Computed values

## an isolated pair of neutral S and Cd atoms, lowest electronic state found, relative to the separate atoms
scalar-relativistic MP2 results
remark: not checked against measurements
pair interaction energy at an interatomic distance of 2 Å: -0.617 eV
pair interaction energy at an interatomic distance of 2.2 Å: -1.089 eV